First-principles data

r2SCAN on HSE06 geometries run on monoclinic HfO2 in P21/c, Si on Hf's site next to Sn on Hf's site, charge +1, spin 1/2, about C1 symmetry, nucleus: Hf with 7 O at 2.02 to 2.28 Å, 2.15 Å from the atom with the most spin finished: Voronoi atomic spin population ρ = -0.004 electrons